Calculated properties

Calculations on ScTaAg8 (space group P4/m) with DFT-HSE06 yield a formation energy of 0.10 eV/atom.
Calculations on LaGaSe2 (space group Pmn2_1) with AM05 yield a volume of 24.0 Å³/atom.
Calculations on MoCu4Al (space group Cmmm) with DFT-r2SCAN yield a volume of 12.7 Å³/atom.
With DFT-PBEsol, we obtain for MnNi5 (space group P-6m2) a density of states within about 0.2 eV of the Fermi level of 1.704 states/eV per atom, a spin polarisation near the Fermi level of -47.90 %, a shear modulus (Hill average) of 95.68 GPa, a Young's modulus (Hill average) of 253.2 GPa, an elastic constant C11 of 391.0 GPa and an elastic constant C12 of 190.9 GPa.